Within r2SCAN meta-GGA, Hf5MoN6 [C2/m] is found to have a density ρ of 13.04 g cm⁻³, an E_compound − E_competing phases of 105 meV per atom, a cohesive energy per atom of 7.16 eV per atom and a total DOS at the Fermi energy of 0.37 per eV per atom.

The (010) surface of KCo2Te2 [Cmmm] was studied in r2SCAN meta-GGA, where its E_surf equals 0.28 J/m^2.

Within r2SCAN meta-GGA, dimolybdenum phosphide (Mo₂P) [#11] is found to have a mean atomic volume of 14.9 Å³/atom.

Within vdW-DF-cx, iridium ditelluride (IrTe₂) [#2] is found to have a magnetic moment per atom of 0.00 μB/atom.